Within binary-encounter-Bethe (BEB) theory on G0W0 levels//ωB97X-D3(BJ), gaseous Al(iBu) (name: isobutylaluminium) (remark: not checked against measurements) is found to have a σ_ion (total, electron impact, 8 eV) of 0.175 Å², a σ_ion (total, electron impact, 10 eV) of 0.932 Å², a σ_ion (total, electron impact, 12 eV) of 1.67 Å², a σ_ion (total, electron impact, 15 eV) of 3.69 Å², a σ_ion (total, electron impact, 20 eV) of 7.41 Å² and a σ_ion (total, electron impact, 30 eV) of 12.3 Å².
Within DD-PBE0, oxygen vacancy in amorphous In–Ga–Zn–O (In:Ga:Zn = 3:2:1) (remark: a learned potential made the glass; not checked against measurements; some of its traps are shallow in r2SCAN, and may ionise in a larger cell; at some sites another trap is over 1 eV lower) is found to have a standard deviation among sites of the charge-state transition level (+2/0), after any energetically downhill hop in either charge state of 0.26 eV.
Interstitial Be at the threading mixed (a+c) dislocation in AlN in P63mc (Burgers vector 1/3⟨11-23⟩, line along [0001], glide plane (1-100), lowest core structure found, one defect per 10.0 Å of line) was studied in dielectric-dependent r2SCAN hybrid on r2SCAN geometries (remark: the same calculation in r2SCAN missed its lab check in Si; the core shifts or is rebuilt, so it depends on the defects' spacing; may not be converged with the cell's size), where its binding energy to the dislocation (positive = attractive) for a mid-gap Fermi level, charge state 0 at the core and +2 in the bulk equals 4.52 eV.
Within r2SCAN ΔSCF, Mg on Si's site next to interstitial O in 4H-SiC in P63mc (4H polytype, charge 0, on the C site with 4 Si at 1.88 to 1.90 Å and the Si site with 4 C at 1.88 to 1.89 Å, atom: Mg with 1 O at 1.97 Å and 4 C at 2.03 to 2.41 Å, part of the defect) (remark: such values missed their lab check, which had only other elements; the frozen core may make Mg's shifts 10 to 20% too large) is found to have a Mg 2p core-level binding energy shift relative to substitutional Mg on the Si site in charge state -2 of 1.66 eV, an initial-state contribution to the Mg 2p core-level shift relative to substitutional Mg on the Si site in charge state -2 of 1.63 eV and a final-state component of the Mg 2p CLS (vs. Mg_Si with q = -2) of 0.03 eV.
Within r2SCAN+rVV10, a bilayer of H-WSTe (S-W-Te from the bottom) on H-WSTe (Te-W-S from the bottom) with its upper layer shifted 5/12 of the cell's long diagonal from AbA AcA stacking (sites lettered from the bottom, anions in capitals, AbA BaB is at 1/3) (remark: not checked against measurements) is found to have a total energy relative to the AbA BaB configuration of 8.09 meV per unit cell and an interlayer spacing d (between the facing atomic planes) of 3.136 Å.
the exchange reaction Ga(C2H5)F2(g) + Zn(C2H5)2(g) → Ga(C2H5)2F(g) + Zn(C2H5)F(g) was studied in r2SCAN-D4//ωB97X-D3(BJ) (remark: not checked against measurements), where its ΔH_rxn at 298 K equals -12.8 kJ/mol.
Within LAK on r2SCAN geometries, an O atom (bonded to 4 In; 3.89 Å from the defect) at an O vacancy with one H 3.2 Å away (charge -1; as H on metal; the missing O was bonded to 4 In; the metals nearest to the vacant site are In at 1.8 Å, In at 1.8 Å, In at 2.4 Å, In at 3.8 Å and In at 3.8 Å) in amorphous In-Ga-O with In:Ga = 3:1 (remark: such values missed their lab check; a learned potential made the glass; metals trap two of the electrons, and in HSE06 such forms are almost never as stable as charge +1; the sign means little, as η is near 1) is found to have a ¹⁷O C_Q of 2.04 MHz.
Within optB88-vdW on rev-vdW-DF2 geometries, an ordered monolayer of the phosphonic acid C11H25O4P (R-PO(OH)2 → RPO3H* + ½ H2, R = 11-hydroxyundecyl) on clean Pt(111) single-crystal surface (grafting density 3.75 molecules/nm², 1 per simulation cell) (remark: this kind of calculation missed its lab check; such changes were mostly too negative; noisy by about 0.05 eV) is found to have a work function shift ΔΦ on coating of -1.30 eV.